According to PBEsol, ZnPdMg₂ (P4/mmm) has a density of states within about 0.2 eV of the Fermi level of 0.299 states/eV per atom, a shear modulus (Hill average) of 35.42 GPa, a Young's modulus (Hill average) of 92.06 GPa, an elastic constant C11 of 98.43 GPa, an elastic constant C12 of 66.91 GPa and an elastic constant C13 of 67.07 GPa.

At the optB86b-vdW level, TaN (P63/mmc) shows a density of states within about 0.2 eV of the Fermi level of 0.167 states/eV per atom and a mean Fermi velocity of 4.081 10⁵ m/s.

According to PBE, Heusler Co2MnGa (Fm-3m) has a density of states within about 0.2 eV of the Fermi level of 0.586 states/eV per atom, a mean Fermi velocity of 2.040 10⁵ m/s, a spin polarisation near the Fermi level of 67.86 % and a largest spin moment on one atom of 2.655 μB. As measured, it has an ordered moment of 3 μB (L21, for Mn).

According to RPBE, IrFeP (Amm2) has a density of states within about 0.2 eV of the Fermi level of 0.371 states/eV per atom, a spin polarisation near the Fermi level of -64.04 % and a largest spin moment on one atom of 2.489 μB.

At the PBE level, Ti (Fm-3m) shows a density of states within about 0.2 eV of the Fermi level of 1.718 states/eV per atom, a mean Fermi velocity of 3.392 10⁵ m/s, a shear modulus (Hill average) of 37.71 GPa, a Young's modulus (Hill average) of 101.3 GPa, an elastic constant C11 of 133.3 GPa and an elastic constant C12 of 94.80 GPa. Experimentally, Ti (P63/mmc) has a shear modulus of 43.8 GPa (293 K, isotropic aggregate) and a Young's modulus of 110 GPa (approximate).

At the LDA level, PtCoGe₂ (P2₁) shows a density of states within about 0.2 eV of the Fermi level of 0.508 states/eV per atom, a shear modulus (Hill average) of 30.87 GPa, a Young's modulus (Hill average) of 86.71 GPa, a Poisson's ratio (Hill average) of 0.404, a longitudinal speed of sound in a polycrystal of 4.044 km/s and a transverse speed of sound in a polycrystal of 1.621 km/s.

At the LDA level, AlCo₂Nb (P4/mmm) shows a density of states within about 0.2 eV of the Fermi level of 0.724 states/eV per atom and a mean Fermi velocity of 3.817 10⁵ m/s.

At the LDA level, C11b NbSi₂ (I4/mmm) (biaxially strained by +1% in the (001) plane) shows a density of states within about 0.2 eV of the Fermi level of 0.325 states/eV per atom, a mean Fermi velocity of 6.596 10⁵ m/s, an energy relative to the unstrained cell of 3.041 meV/atom and a mean in-plane stress, positive in tension of 3.643 GPa.

According to PBE, NbC (P63/mmc) (at 10 GPa) has a density of states within about 0.2 eV of the Fermi level of 0.509 states/eV per atom.

According to PBEsol, Pt5Ga3 (Cmmm) (at 5 GPa) has a density of states within about 0.2 eV of the Fermi level of 0.339 states/eV per atom.

According to PBE, ZnCd₂Ag₄Pd (R3̄m) has a density of states within about 0.2 eV of the Fermi level of 0.285 states/eV per atom.

At the optB88-vdW level, PtCoSi (F-43m) shows a density of states within about 0.2 eV of the Fermi level of 0.507 states/eV per atom and a mean Fermi velocity of 5.685 10⁵ m/s.

According to PBE, Hf₄C₃N (Cmmm) has a density of states within about 0.2 eV of the Fermi level of 0.162 states/eV per atom.

At the PBE level, Pt2GeSi (P21/m) shows a density of states within about 0.2 eV of the Fermi level of 0.245 states/eV per atom.

At the r²SCAN level, Mg₃Sb₂P₄ (P4̄3m) shows a density of states within about 0.2 eV of the Fermi level of 0.206 states/eV per atom.

According to MS2, a two-dimensional (2D) nanosheet of ZrHfSe₂Te₂ has a density of states within about 0.2 eV of the Fermi level of 0.196 states/eV per atom.

According to PBEsol, Hf₃Ta₃C₂N (P3) has a density of states within about 0.2 eV of the Fermi level of 0.629 states/eV per atom.

At the r²SCAN level, Hf4ZrC5 (R-3m) shows a density of states within about 0.2 eV of the Fermi level of 0.120 states/eV per atom.

At the PBE+U level, Y2MoN2O2 (P-6m2) (at 2.5 GPa) shows a density of states within about 0.2 eV of the Fermi level of 0.232 states/eV per atom and a largest spin moment on one atom of 0.453 μB.

According to r²SCAN, FeCoO3 (R-3) has a density of states within about 0.2 eV of the Fermi level of 0.674 states/eV per atom, a spin polarisation near the Fermi level of 90.27 % and a largest spin moment on one atom of 3.770 μB.

At the PBE level, MgSr (Pm3̄m) shows a density of states within about 0.2 eV of the Fermi level of 0.907 states/eV per atom, a mean Fermi velocity of 4.701 10⁵ m/s, a shear modulus (Hill average) of 11.76 GPa, a Young's modulus (Hill average) of 29.48 GPa, an elastic constant C11 of 27.34 GPa and an elastic constant C12 of 16.20 GPa.

According to rev-vdW-DF2, PtGeSb₂Te₅ (P3m1) (biaxially strained by +1.5% in the (0001) plane) has a density of states within about 0.2 eV of the Fermi level of 0.736 states/eV per atom, an energy relative to the unstrained cell of 2.735 meV/atom and a mean in-plane stress, positive in tension of 0.758 GPa.

According to vdW-DF-cx, MoNbN₂ (P6₃/mmc) (uniaxially strained by +0.8% along [0001]) has a density of states within about 0.2 eV of the Fermi level of 0.349 states/eV per atom.

At the LDA level, TaCrMo2P4 (Pmm2) shows a density of states within about 0.2 eV of the Fermi level of 0.492 states/eV per atom.